compound; symmetry; case; functional; result
C7H12Cl6N6O6; C2; under 3 GPa; HSE06+D3(BJ); calculated minimum direct band gap 5.368 eV
CrRh2Se4; C2/m; all spins aligned parallel; HSE06 hybrid DFT; net magnetization 0.6 μB per atom